Computed values

an O vacancy near the interface of orthorhombic HfO2(100) on amorphous SiO2, 0.6 Å into the amorphous SiO2 from interface 1, at a site bonded to 1 Hf + 1 Si by TASK (remark: one site in one model; the same calculation in HSE06 missed its lab check) -> CTL (+2/0) relative to the o-HfO<sub>2</sub> VBM 3.13 eV